First-principles data

| Compound | Space group | Case | lab value | Functional | Remark | Result |
|---|---|---|---|---|---|---|
| ZrIrCoZn | F-43m | (110) surface, 10.8 Å film | - | DFT (PBEsol) | - | calculated VBM–CBM gap 0.00 eV |
| SnGe3SeTe3 | Cm | Al substituting for Ge (site 3 of 3), 1 in 18 | - | r2SCAN+SOC | doubtful: it includes the strain energy of another functional's geometry | ΔE_sub -0.18 eV |
| monoclinic ordered TiS0.5Te1.5 | #6 | point defect Bi_Te (site 2 of 3), 1 out of 12 | - | r2SCAN+SOC | doubtful: it includes the strain energy of another functional's geometry | ΔE_sub 1.40 eV |
| tetragonal BaTiNiAs2 | #119 | (100) facet, 6.0 Å thick film | - | HSE06 hybrid DFT | - | magnetization M 0.13 μB per atom |
| rhombohedral CrS2 | #160 | point defect Cl_S (site 1 of 2), 1 out of 32 | - | rVV10 | - | net magnetic moment of the simulation cell (spin only) 1 Bohr magnetons; largest on-site spin moment 0.656 Bohr magnetons |
| tetragonal Hf4ZnGa | #124 | (101) facet, 6.1 Å thick film | - | r2SCAN meta-GGA | - | surface energy per unit area 1.93 J m⁻² |
| tetragonal Hf5Pd3 | #123 | (110) facet, 9.1 Å thick film | - | r2SCAN+SOC | - | work function 3.89 eV |
| hexagonal UCuGa | #194 | (10-10) facet, 4.0 Å thick film | - | PBEsol+SOC | - | magnetization M 0.88 μB per atom |
| monoclinic Sr3Al2As4 | #15 | point defect Ni_Al, 1 out of 8 | - | r2SCAN meta-GGA | - | net magnetic moment of the simulation cell (spin only) 1 Bohr magnetons; largest on-site spin moment 0.863 Bohr magnetons |
| monoclinic GeO2 | #9 | (010) facet, 8.9 Å thick film | - | HSE06 hybrid DFT | doubtful: the cells may differ in a second way, such as a distortion that only some of them made, so their differences needn't come from the stated change | E_vac − E_CBM 4.52 eV |
| TiMo4 | R-3m | (0001) surface, 9.1 Å film | - | DFT-LDA | - | work function 3.81 eV |
| cubic ordered Fe3Si0.25Ge0.75 | #221 | - | - | MS2 | doubtful: the cells may be in different spin or electronic states, so their differences needn't come from the stated change | V/N 11.1 Å3/atom |
| tetragonal AgZn2BO4 | #121 | (100) facet, 11.8 Å thick film | - | HLE17 | - | VBM depth below vacuum 7.86 eV |
| reidite (ZrSiO4) | #88 | point defect Ru_Zr, 1 out of 4 | undoped ZrSiO4 (amorphous): band gap 6.0 eV | r2SCAN meta-GGA | - | calculated largest Eg near the Fermi energy 0.801 eV; calculated energy of the lowest unoccupied state relative to the highest occupied state 0.657 eV |
| rhombohedral La3SO3 | #148 | point defect As_S, 1 out of 4 | - | r2SCAN+D3(BJ) | - | net magnetic moment of the simulation cell (spin only) 1 Bohr magnetons; largest on-site spin moment 0.022 Bohr magnetons |
| trigonal CsGeO6I | #149 | point defect F_i^{0}, relative to the pure elements, supercell of 27 atoms | - | BLYP | doubtful: it includes the strain energy of another functional's geometry | E_form 0.16 eV |
| SrSiAs2O8 | C2/m | (100) surface, 11.8 Å film | - | vdW-DF3-opt1 | doubtful: it includes the strain energy of another functional's geometry | surface energy per unit area 1.86 J m⁻² |
| tetragonal CrCuAl | #129 | (100) facet, 8.8 Å thick film | - | HSE06 hybrid DFT | - | near-Fermi-level density of states (DOS, window half-width ≈ 0.2 eV) 0.409 states/eV per atom |
| V10Si6C | P-31m | W substituting for V (site 3 of 3), 1 in 20 | - | HSE06 hybrid DFT | - | near-Fermi-level density of states (DOS, window half-width ≈ 0.4 eV) 0.487 states/eV per atom |
| monoclinic Pt2FeNi2Si2 | #12 | - | - | r2SCAN meta-GGA | - | compression modulus 204 GPa |
| orthorhombic TaWSi | #46 | (010) facet, 9.0 Å thick film | - | r2SCAN meta-GGA | - | work function 3.96 eV |
| trigonal ordered Mg0.25Zn0.75S0.75Se0.25 | #156 | (11-20) facet, 9.7 Å thick film | - | DFT (PBEsol) | - | VBM depth below vacuum 5.90 eV |
| Hf3Si2 | P4/mbm | Pd substituting for Si, 4.17% Pd | - | DFT (PBEsol) | - | near-Fermi-level density of states (DOS, window half-width ≈ 0.4 eV) 0.669 states/eV per atom |
| tetragonal HfCoSi | #129 | point defect V_Hf^{0}, 24-atom simulation cell | - | HSE06 hybrid DFT | - | near-Fermi-level density of states (DOS, window half-width ≈ 0.4 eV) 0.363 states/eV per atom |